{"formula": "Ti2V2Si3Pd", "sg": "Pm", "xc": "PET-OMat-S (machine-learned potential)", "formation energy per atom [eV atom⁻¹]": -0.47}
{"formula": "PbSiGe2", "sg": "P3m1", "xc": "GGA-PBEsol", "remark": "doubtful: it includes the strain energy of another functional's geometry", "formation energy per atom [eV atom⁻¹]": 0.25}
{"formula": "Co2AuLiO4", "sg": "C2/m", "xc": "RPBE", "formation energy per atom [eV atom⁻¹]": -0.90}
{"formula": "CsGeI2Br", "sg": "C2", "xc": "GGA-PBE", "formation energy per atom [eV atom⁻¹]": -0.98}
{"formula": "WTi2VSi4", "sg": "Pmm2", "xc": "AM05", "remark": "doubtful: it includes the strain energy of another functional's geometry", "formation energy per atom [eV atom⁻¹]": -0.45}
{"formula": "ordered Ba0.5Ca0.5TiO3", "sg": "Pmm2", "xc": "MACE-MPA-0 (machine-learned potential)", "formation energy per atom [eV atom⁻¹]": -3.24}
{"formula": "Zr2SnSrO6", "sg": "Pmm2", "xc": "GGA-PBEsol", "formation energy per atom [eV atom⁻¹]": -2.96}
{"formula": "Nb3C2", "sg": "P63/mmc", "xc": "r²SCAN", "formation energy per atom [eV atom⁻¹]": -0.48}
{"formula": "Ni8PtFe2Mn", "sg": "Pmm2", "xc": "GGA-PBEsol", "formation energy per atom [eV atom⁻¹]": -0.11}
{"formula": "Cd2Zr", "sg": "I4/mmm", "xc": "PET-OMAD-S (machine-learned potential)", "formation energy per atom [eV atom⁻¹]": -0.15}
{"formula": "TiLaNO2", "sg": "I212121", "xc": "SCAN", "remark": "doubtful: it includes the strain energy of another functional's geometry", "formation energy per atom [eV atom⁻¹]": -3.09}
{"formula": "Mg2PbSSe2", "sg": "P-3m1", "xc": "PET-OMAD-S (machine-learned potential)", "formation energy per atom [eV atom⁻¹]": -1.04}